[MVS] In2NiO4 in Fd-3m, antiferromagnetic order between adjacent (001) planes: magnetization M = 0.00 Bohr magnetons per atom